r²SCAN+SOC run on rhombohedral Ca3N8Nb3Ta in R-3m, P_N (3-fold site), 12.5% P substitution finished: density of states within about 0.4 eV of the Fermi energy = 0.266 states/eV per atom
DFT-r2SCAN run on HfTaCN in P3m1, Si substituting for C, 1 in 9 finished: lattice constant a = 3.143 Å, lattice constant c = 5.483 Å, mean dopant-site bond length (CN = 6) = 2.408 Å, relative change in mean atomic volume = 3.038 %
DFT-PBEsol run on MgZn2Se3 in I-4m2, (100) surface, 4.0 Å film finished: surface formation energy = 0.36 J/m²
SevenNet-l3i5 (machine-learned potential) run on orthorhombic SiY3 in Pnma, (010) slab, 4.5 Å thick finished: surface formation energy = 0.77 J/m²
r²SCAN+D4 run on tetragonal Br5CdCs3 in I4/mcm, neutral v_Cs (11-fold site), 36-atom cell, chemical potentials of the pure elements finished: formation energy E_f = 5.11 eV
HSEsol run on monoclinic Cs4IrO4 in C2/m (remark: doubtful: the run may have ended in a false, metastable or unconverged electronic or spin state) finished: calculated band gap = 1.42 eV
DFT-r2SCAN run on hexagonal Ge3Hf3Zr2 in P63/mcm, Sc_Zr, 1 in every 8 substituted (remark: doubtful) finished: energy of substitution = -0.04 eV
DFT-HSE06 run on triclinic As2GeSc6Te3 in P-1, neutral v_Te (site 1 of 2), 36-atom cell, chemical potentials of the pure elements (remark: doubtful: it includes the strain energy of another functional's geometry) finished: formation energy E_f = 3.79 eV